Computed values

## Y₂Ru₂O₇ pyrochlore, Sn at the Y position, site fraction 1/8
PBEsol results
remark: doubtful: the cells may be in different spin or electronic states, so their differences needn't come from the stated change
ΔV/V (per-atom volumes): -0.327 %

## In₂GaAl₃P₆ (Pm, no. 6), neutral Al monovacancy (site 1 of 3), supercell of 24 atoms
PBEsol results
remark: doubtful
net spin magnetization integrated over the cell: 0.084 μB
largest local spin magnetic moment μ_spin: 0.026 μB

## BaPd2Al5 (Immm)
r2SCAN+rVV10 results
atomic volume: 19.6 Å³/atom

## CaSn2Bi2 (Cmcm), (001) surface, 4.6 Å film
r2SCAN results
density of states within about 0.2 eV of the Fermi energy: 0.384 states/eV per atom